Simulation summary

compound, symmetry, method, plasma energy [eV], "vF,rms [×10⁵ m/s]", λ × ρ0 [×10⁻¹⁶ Ω m²], smallest intraband plasma frequency [eV], Drude plasma energy (maximum over directions) [eV], product of bulk resistivity and mean free path (ρ0λ) along the optimal axis [×10⁻¹⁶ Ω m²]
YAgIn, P-62m, r2SCAN, 3.44, 5.34, 23.3, 2.11, 5.15, 11.1
YIrZn2, Pnma, r2SCAN, 2.62, 3.19, 25.1, 2.22, 3.08, 17.7